Q: What does GFN1-xTB (tight binding) give for Ag4Cl2IBr [Ama2]?
A: The longitudinal wave velocity of the polycrystalline aggregate is 3.112 km/s, the transverse elastic wave velocity in the polycrystal is 1.119 km/s and the Debye characteristic temperature from elastic data is 120.8 K.